DFT results

V7Ge (space group I4/mmm), neutral V vacancy (site 1 of 3), 32-atom cell
functional: HSE06
density of states within about 0.4 eV of the Fermi level: 0.763 states/eV per atom

cubic W5V3 (space group Im-3m, No. 229), W-site Mo (next to 8 W), 1 in 20
functional: r²SCAN
density of states within about 0.4 eV of the Fermi level: 0.625 states/eV per atom